Computed values

zinc-blende ZnS (F-43m), Gd on Zn's site | r2SCAN | Bader charge of the Gd atom in charge state +1: 1.90 e
TiN(001)/P4mm-KNbO3(001)/TiN(001) capacitor under short-circuit boundary conditions, 16 cation planes thick, ending in NbO2 below and KO above, rock-salt TiN strained to fit the film, started as one domain, polarized away from the top interface | r²SCAN+rVV10 (remark: not checked against measurements; the electrode is strained by up to 6.0%; sensitive to the k-mesh; carriers spilled into the film in r2SCAN+rVV10, so barriers and fields reflect a pinned band edge, not the interface) | mid-film electric displacement: 35.9 μC cm⁻²
Ru (No. 194), Al-Ti complex formed by replacing two Ru atoms with one Al and one Ti, supercell of 96 sites, pair distance 4.23 Å, ideal sites 4.27 Å apart, 3 shared host neighbours | RPBE on rescaled r²SCAN geometries (remark: the same calculation in r2SCAN missed its lab check on indium's pairs in Cu and Ag) | E_bind (> 0 attractive, < 0 repulsive): -0.309 eV
gaseous SbOF, name: fluorooxoantimony | binary-encounter-Bethe (BEB) theory on G0W0 levels//ωB97X-D3(BJ) (remark: not checked against measurements) | energy of the electron-impact ionisation cross-section maximum: 85 eV